First-principles data

formula	space group	case	method	result
BeHgZn2S4	No. 121	-	r2SCAN	lowest ω_opt(Γ) (< 0 if imaginary) 61.12 cm^-1
Cs4Cu3Ag	Pmm2	-1% biaxial strain in the (001) plane	PET-OMat-S (machine-learned potential)	lowest ω_opt(Γ) (< 0 if imaginary) 18.07 cm^-1
SrHe2TiF6	No. 225	in the unit cell of CaHe2TiF6	r2SCAN+D3(BJ)	lowest ω_opt(Γ) (< 0 if imaginary) -104.4 cm^-1; mean electronic dielectric constant ε∞ 2.105; zero-frequency electronic refractive index (directional average) 1.451; Δn (ne − no) 0.000
CsAuZnTe2	No. 67	-	PBEsol	lowest ω_opt(Γ) (< 0 if imaginary) 18.29 cm^-1; mean electronic dielectric constant ε∞ 6.988; zero-frequency electronic refractive index (directional average) 2.643